DFT results

CuSbAs₂ (I-42d, tetragonal) was studied in v2-sregTM, where its density of states within about 0.2 eV of the Fermi level equals 0.113 states/eV per atom.

Within DFT (r2SCAN), V2MoO6 (P-31m) is found to have a density of states within about 0.2 eV of the Fermi level of 0.270 states/eV per atom and a spin polarisation near the Fermi level of 100 %.

Within MS-PBEl, MoNb₂S₂Se₄ (P3m1, trigonal) (+2.4% uniaxial strain along [11-20], other dimensions held) is found to have a density of states within about 0.2 eV of the Fermi level of 0.575 states/eV per atom.

SnTi₂N (P6₃/mmc, hexagonal) was studied in DFT (LDA), where its density of states within about 0.2 eV of the Fermi level equals 0.763 states/eV per atom.

Within DFT-PBEsol, Nb2PtPd3 (Pmm2) (-1.5% biaxial strain in the (100) plane) is found to have a density of states within about 0.2 eV of the Fermi level of 0.622 states/eV per atom, an energy relative to the unstrained cell of 8.972 meV/atom and a mean in-plane stress, positive in tension of -6.139 GPa.

Au₄HfSc (C2/m, monoclinic) was studied in AM05, where its density of states within about 0.2 eV of the Fermi level equals 0.227 states/eV per atom.

Within WC, Ga2As2Se3Te3 (P2/m) is found to have a density of states within about 0.2 eV of the Fermi level of 0.373 states/eV per atom.

Within rev-vdW-DF2, SnTiS₂Se₂ (Cm, monoclinic) (-2.4% uniaxial strain along [010], other dimensions held) is found to have a density of states within about 0.2 eV of the Fermi level of 0.199 states/eV per atom.